Computed values

At the dielectric-dependent PBE0 level, the GaN/amorphous Ta0.6Hf0.4O2.3 interface (remark: a learned potential made the glass) shows a theoretical forbidden gap width of the dielectric of 5.63 eV. According to dielectric-dependent PBE0, amorphous Y0.7Mg0.3O1.35 on 4H-SiC (remark: a learned potential made the glass) has a theoretical forbidden gap width of the dielectric of 5.64 eV. According to dielectric-dependent PBE0, the 4H-SiC/amorphous Al2Hf2O7 interface (remark: a learned potential made the glass) has a theoretical forbidden gap width of the dielectric of 6.64 eV. According to dielectric-dependent PBE0, the GaN/amorphous Al0.8Mg0.2O1.02N0.25 interface (remark: a learned potential made the glass) has a theoretical forbidden gap width of the dielectric of 5.62 eV. At the dielectric-dependent PBE0 level, the GaN/amorphous Hf0.6Ti0.4O2 interface (remark: a learned potential made the glass) shows a theoretical forbidden gap width of the dielectric of 5.33 eV. At the dielectric-dependent PBE0 level, the 4H-SiC/amorphous Sc0.6Hf0.4O1.7 interface (remark: a learned potential made the glass) shows a theoretical forbidden gap width of the dielectric of 6.10 eV. At the dielectric-dependent PBE0 level, the 4H-SiC/amorphous GaTaO4 interface (remark: a learned potential made the glass) shows a theoretical forbidden gap width of the dielectric of 6.10 eV. At the dielectric-dependent PBE0 level, amorphous Al0.6Si0.4N1.13 on 4H-SiC (remark: a learned potential made the glass) shows a theoretical forbidden gap width of the dielectric of 4.25 eV.